DFT results

| formula | space group | theory | result |
|---|---|---|---|
| Mg4InGa5 | P4/mmm | r2SCAN | field gradient Vzz (In) 1.41 ×10²¹ V/m²; field gradient's asymmetry (In) 0.00; quadrupole coupling size (In) 26.4 MHz; highest NQR line (In) 4.40 MHz |
| HfAg2Zn9 | R-3m | r2SCAN | field gradient Vzz (Hf) 12.6 ×10²¹ V/m²; field gradient's asymmetry (Hf) 0.00; quadrupole coupling size (Hf) 1025 MHz; highest NQR line (Hf) 220 MHz; field gradient Vzz (Ag) -0.07 ×10²¹ V/m²; field gradient's asymmetry (Ag) 0.00 |